DFT results

LiAg<sub>2</sub>Cd in Fm-3m by PET-MAD-S 1.6 (machine-learned potential) -> enthalpy of formation -0.16 eV/atom
CdZnSe2 in P3m1 by PET-OMAD-S (machine-learned potential) -> bulk elastic modulus 55 GPa